First-principles data

* Nb<sub>2</sub>RuMo in C2/m: DFT-HSE06 (remark: without LO-TO splitting) top optical phonon 283 cm-1